Computed values

* magnesium hafnate (space group R-3): DFT (r2SCAN) conduction-band effective mass 2.06 m_0
* K₄AuI₂Cl (space group Imma): DFT (PBEsol) conduction-band effective mass 0.76 m_0
* orpiment (arsenious sulfide) (space group P2₁/c), (010)-plane biaxial strain: -2%: rev-vdW-DF2 conduction-band effective mass 1.35 m_0
* PbAu₂SiSe₄ (space group I222), lattice parameters set to BaAu₂SiSe₄ values: hybrid DFT (HSE06) conduction-band effective mass 0.53 m_0
* nickel hexathiohypodiphosphate (space group C2/m), ε_[100] = +2%, uniaxial: r2SCAN+rVV10 conduction-band effective mass 1.78 m_0
* C₁₆H₁₂O₂Se₉ (space group P-1): vdW-DF3-opt2 (remark: doubtful) conduction-band effective mass 6.08 m_0
* CdSnZn₂Te₄ (space group I-4): TASK conduction-band effective mass 0.24 m_0
* Ag₂Bi₂ZrO₄Se₂ (space group I4/mmm): mBJ conduction-band effective mass 0.30 m_0
* Cs₆TeSO₈F₂ (space group F-43m), +3% equibiaxial strain in (111), other strain components zero: hybrid DFT (HSE06) conduction-band effective mass 0.75 m_0
* cadmium monosulfide (space group R3m), under 1.5 GPa: DFT (PBEsol) conduction-band effective mass 0.12 m_0; vs experiment: CdS (P63mc) at ambient pressure: electron mass = 0.2 m_e (0 K)
* Au3VS3Te (space group R3m): DFT (r2SCAN) (remark: doubtful) conduction-band effective mass 1.82 m_0
* MgZn₂WN₄ (space group I-42m): DFT (r2SCAN) conduction-band effective mass 0.65 m_0
* Li2PtCl6 (space group Fm-3m): OFR2 conduction-band effective mass 0.54 m_0
* SrHgGeSe₄ (space group Ama2): r2SCAN+D3(BJ) conduction-band effective mass 0.46 m_0
* SrIn2O4 (space group Ama2): DFT (PBEsol) conduction-band effective mass 0.30 m_0
* C₃H₂₀N₄O₁₀ (space group Fmm2), under 4 GPa: vdW-DF3-opt2 conduction-band effective mass 0.68 m_0
* C4H9N7 (space group P21/m), at 2 GPa: r2SCAN+D3(BJ) (remark: doubtful) conduction-band effective mass 2.96 m_0
* silicon(IV) chloride (space group I-43m), under 1.5 GPa: r2SCAN+D3(BJ) conduction-band effective mass 0.86 m_0
* Al₆Se₅S (space group P3m1): TASK (remark: doubtful) conduction-band effective mass 0.59 m_0
* SrB2O3F2 (space group P31m): EV93 conduction-band effective mass 0.57 m_0
* indium orthoarsenate (space group P2₁/c): DFT-LDA conduction-band effective mass 0.20 m_0
* AlB₄N₅ (space group Imm2): DFT (PBEsol) (remark: doubtful) conduction-band effective mass 0.40 m_0
* CaBi₂O₆ (space group P-31m), +1% equibiaxial strain in (10-10), other strain components zero: hybrid DFT (HSE06) conduction-band effective mass 0.37 m_0
* La₃CuZrS₇ (space group P6₃), (10-10)-plane biaxial strain: +2.4%: r2SCAN+SOC conduction-band effective mass 1.12 m_0
* Cs₃K₂AgSb₂ (space group R-3m), (10-10)-plane biaxial strain: -3.6%: AM05 conduction-band effective mass 0.18 m_0
* YPS (space group P2₁/m): DFT (r2SCAN) conduction-band effective mass 0.49 m_0
* dinickel orthosilicate spinel, under 5 GPa: DFT (r2SCAN) conduction-band effective mass 1.29 m_0
* MgSc₂GeO₆ (space group R3): DFT (r2SCAN) conduction-band effective mass 0.94 m_0
* Ba3Y4O9 (space group R3), +2% biaxial strain in the (10-10) plane: DFT (r2SCAN) conduction-band effective mass 0.62 m_0
* C₁₆H₂₄B₂P₂ (space group P-1), under 1 GPa: mBEEF conduction-band effective mass 2.27 m_0
* C₈H₅ClN₄ (space group P-1), +1% equibiaxial strain in (001), other strain components zero: rVV10 conduction-band effective mass 2.13 m_0
* C₈H₁₂N₄ (space group P-1), ε_[001] = -1.2%, uniaxial: r2SCAN+D3(BJ) conduction-band effective mass 3.44 m_0